First-principles data

Task: estimate the HISS result for gray arsenic (space group No. 166) (-1% uniaxial strain along [11-20]).
Answer: density of states within about 0.2 eV of the Fermi level 0.039 states/eV per atom

Q: What does DFT-r2SCAN give for RbGaGeBr6 (space group P312) (on the lattice of RbScGeBr6) (remark: without LO-TO splitting)?
A: The highest zone-center phonon frequency is 201 cm⁻¹.

Task: estimate the DFT-r2SCAN result for Na2 O6 Sn1 Te1 (space group No. 148).
Answer: computed smallest direct gap 1.903 eV

Task: estimate the r²SCAN+D4 result for LiH (space group R3m) (-1.5% biaxial strain in the (0001) plane).
Answer: static dielectric constant 12.1
In experiments on unstrained LiH (Fm-3m), the static permittivity is 12.9 (298 K, 7Li isotope).

Task: estimate the SevenNet-l3i5 (machine-learned potential) result for C2 Si1 Ti1 W2 (space group No. 8) (remark: doubtful: it relaxed to a cell whose proportions differ from the given one's by over 8%).
Answer: lowest optical phonon at the zone centre (negative if imaginary) 122.9 cm⁻¹

Q: What does HISS+SOC give for N4 Ta1 Ti2 W1 (space group No. 139)?
A: The computed band gap is 0.00 eV.

Task: estimate the DFT-PBEsol result for Be3ZnSeTe3 (space group R3m).
Answer: formation energy -0.41 eV per atom

Q: What does TM give for Mo4 Ta1 W1 (space group No. 65)?
A: The density of states within about 0.2 eV of the Fermi level is 0.476 states/eV per atom.

Task: estimate the PET-OMat-S+D3(BJ) (machine-learned potential) result for Al2 In1 Te3 (space group No. 12).
Answer: formation energy -0.29 eV per atom

Task: estimate the PBEsol+SOC result for B1 C1 Co2 In2 Ni4 (space group No. 139).
Answer: density of states within about 0.2 eV of the Fermi level 0.670 states/eV per atom, largest spin moment on one atom 0.515 μB and largest orbital moment on one atom, in size 0.043 μB

Task: estimate the DFT-r2SCAN result for Cu3 Pt2 (space group No. 166) (+1.2% biaxial strain in the (0001) plane).
Answer: lattice constant a 2.725 Å, lattice constant c 31.34 Å, density 14.36 g/cm³, mean distance to the nearest neighbour 2.580 Å, shortest distance from Pt to its first shell of neighbours 2.643 Å and longest distance from Pt to its first shell of neighbours 2.725 Å

Task: estimate the optB88-vdW result for galena (PbS) (space group Fm-3m) (+1% uniaxial strain along [110], other dimensions held).
Answer: computed smallest direct gap 0.602 eV
Experimentally, unstrained PbS (rocksalt, Fm-3m) has a smallest direct gap of 0.41 eV (300 K, direct).

Task: estimate the DFT-HSE06 result for fluorite-type copper dialuminide.
Answer: density of states within about 0.4 eV of the Fermi level 0.250 states/eV per atom and highest zone-centre vibration of the computed cell 318.6 cm⁻¹

Task: estimate the DFT-HSE06 result for ScAgCuMg (space group F-43m).
Answer: density of states within about 0.2 eV of the Fermi level 0.556 states/eV per atom, mean Fermi velocity 6.266 10⁵ m/s, shear modulus (Hill average) 31.67 GPa, Young's modulus (Hill average) 83.46 GPa, elastic constant C11 101.9 GPa and elastic constant C12 63.44 GPa

Q: What does DFT-HSE06 give for C1 La1 Mo2 Si2 (space group No. 123)?
A: The density of states within about 0.2 eV of the Fermi level is 0.295 states/eV per atom.

Q: What does DFT-HSE06 give for Al1 As1 In3 Sb3 (space group No. 6)?
A: The computed band gap is 0.25 eV.